DFT results

Crystal	Space group	Case	Theory	Result
hafnium lead oxide (HfPbO$_4$)	Cmmm	-	DFT-r2SCAN	bulk modulus 185 GPa
Ga$_4$NP$_2$Sb	Pmm2	-	DFT-r2SCAN	lattice constant a 3.802 Å; lattice parameter b 3.831 Å; cell length c 10.72 Å; density 5.067 g cm⁻³; average nearest-neighbor distance 2.284 Å
cesium lithium cadmium telluride (CsLiCdTe$_2$)	I$\bar{4}$m2	-	DSH	calculated band gap 2.82 eV
ordered Ba$_{0.8}$Ca$_{0.2}$Te	I4/mmm	-	PET-OMat-S+D3(BJ) (machine-learned potential)	V/N 40.7 Å³/atom
ZnTl2SnP4	I-42m	-	HISS	calculated band gap 1.05 eV
α-PbO2-type O$_2$Sn	Pbcn	+5.4% [010]/[100] shear strain	r²SCAN+D3(BJ)-ATM	total energy per atom referenced to zero strain 13.70 meV/atom; shearing stress (τ) 6.861 GPa
intermetallic PdSn$_2$	Fm$\bar{3}$m	+1.5% uniaxial deformation along [001]	DFT-HSE06	Fermi-surface average of v$_F$ 11.47 10⁵ m/s
cesium gold phosphide (Cs$_3$Au$_3$P$_2$)	R$\bar{3}$m	+1.5% uniaxial deformation along [11$\bar{2}$0]	DD-PBE0	calculated band gap 1.97 eV